- (Sc, F)-codoped Hf₀.₅Zr₀.₅O₂ in the antipolar Pbca structure (3.12% cation and 1.56% anion substitution, respectively), fully relaxed, single Zr₁₆Hf₁₅ScO₆₃F SQS: DFT-LDA (remark: not checked against measurements) computed band-gap energy (counting any defect levels) 3.98 eV
- 1L-TiOBr₂ in the NbOI₂-type phase, after relaxation of an initially polar structure: DFT-LDA (remark: not checked against measurements) computed band-gap energy 1.11 eV